We ran ωB97X-D3(BJ) on the product-side complex on the gas-phase ligand-exchange pathway from InHCl₂ + AlH₃ to InH₂Cl + AlH₂Cl (total electron spin 0) and found that its r(In–Cl) of the scissile bond is 4.16 angstrom, its In–Cl Mayer BO (bond cleaved in the reaction) is 0.00, its r(Al–H) of the scissile bond is 3.98 angstrom, its Al–H Mayer BO (bond cleaved in the reaction) is 0.00, its In-H internuclear distance for the bond formed in going from reactants to products is 1.70 angstrom and its Mayer bond order of the In–H bond formed in the reaction is 0.96. When an O atom (neighbours In at 2.15 Å (which has 5 O), In at 2.15 Å (6 O), In at 2.15 Å (5 O)) in a-InGaO (In:Ga = 1:1) (defect-free quenched configuration #6, spectral broadening 1 eV, measured ZnO peak used as the energy calibration standard) is calculated with r2SCAN with half a core hole (remark: such values missed their lab check; a learned potential made the glass), the O K-edge XANES onset energy at σ = 0.25 Mb is 531.50 eV, the O K-edge XAS centroid (528–548 eV) is 537.99 eV, the O K-edge XAS peak position (1st of 3 peaks) is 533.4 eV, the O K-edge absorption peak energy (2nd of 3 peaks) is 536.3 eV and the E_peak (O K-edge absorption, peak 3 of 3) is 538.5 eV. We ran B3LYP-D4/C-PCM on the Si(GeH₃)₂(OH)-GeH₃ cluster (model of SiGe) at the intermediate of Si-Ge bond scission by H₃O⁺ acid hydrolysis in water (3 further explicit waters, etchant at 1 mol/L, direct path with no adduct; at this point: with the bond broken and a new group on the center) and found that its distance between the central Si and the leaving Ge is 4.190 angstrom. We ran binary-encounter-Bethe (BEB) theory on G0W0 levels//ωB97X-D3(BJ) on gaseous BMe2(NHtBu) (name: (tert-butylamino)dimethylborane) (remark: not checked against measurements) and found that its electron energy E_max at peak ionization cross section is 72 eV. We ran HSE06 ΔSCF on r2SCAN+rVV10 geometries on a C atom (in C12H14Hf; bonded to 3 C and Hf; C-C 1.41 to 1.49 Å, C-Hf 2.62 Å) of the adsorbed product of the step O-H* + O-Hf(MeCp)2(OMe)* → (O)2Hf(MeCp)2* + MeOH (earlier: Hf(MeCp)2Me(OMe) binds at O-H and loses Me as CH4) on hydroxylated monoclinic HfO2(-111), with 2.3 terminal OH and 2.3 bridging OH per nm² (coverage 0.76 per nm²) (remark: not checked against measurements; the product may have lower forms) and found that its core-level C 1s binding-energy shift (relative to C bonded to 3 C and Hf in gaseous Hf(MeCp)2Me(OMe)) is -0.15 eV. We ran PBE0-D3(BJ)/SMD//B3LYP-D4 on the aqueous cleavage of the Si-N bond of Si(OSi(OH)3)(OH)2-NHSiH3 (a cluster model of nitride with silica on it) by H3PO4 with H3O⁺ (3 further explicit waters, etchant at 1 mol/L, its parts already together, associative path) (remark: this method missed its lab check; the change with temperature is unreliable; ωB97M-V's Si-N barriers are far below those from measured etch rates) and found that its log10 of the per-bond transition state theory rate in s⁻¹ at 80 °C with 1 M preformed etchant complex is 7.6 and its log10 of the per-bond transition state theory rate in s⁻¹ at 160 °C with 1 M preformed etchant complex is 6.1. We ran PBE0-D3(BJ)/SMD//B3LYP-D4 on the aqueous cleavage of the Si-N bond of Si(OSi(OH)3)(OH)2-NHSiH3 (a cluster model of nitride with silica on it) by HF2⁻ with NH4⁺ (with 3 extra water molecules treated explicitly, 1 mol L⁻¹ preassembled etchant, via an associative pathway) (remark: this method missed its lab check) and found that its relative Gibbs energy of the pre-reactive complex (25 °C, separated reactants as zero) is 3.0 kJ mol⁻¹, its ΔG‡(TS1) vs. separated reactants (Si–F formation, 25 °C) is 40.9 kJ mol⁻¹, its Gibbs free energy change for forming the intermediate adduct from the separated reactants at 25 °C is -5.4 kJ mol⁻¹, its G(TS2) − G(separated reactants) for the Si–N bond-breaking step at 25 °C is -1.3 kJ mol⁻¹ and its G_rel of the product complex (25 °C, reference: infinitely separated reactants) is -45.0 kJ mol⁻¹. We ran r2SCAN on r2SCAN+rVV10 geometries on an O atom (in C3H7O2V; bonded to C and V; accepting an H bond from O) of the adsorbed product of the step O-VO(OiPr)2* + H → O-VO(OiPr)* + iPrOH (earlier: VO(OiPr)3 binds at O-H and loses OiPr as iPrOH) on low-cristobalite SiO₂ (101) facet terminated by single silanols at 4.9/nm² (coverage 0.61 × 10¹⁴ cm⁻²) (remark: the product may have lower forms) and found that its Bader effective charge of oxygen in the ground state is -1.17 e, its Bader charge of O with the core hole (hole charge included) is -0.71 e and its Bader electrons gained by the adsorbate upon core-hole creation (overestimates the charge transfer) is 0.21.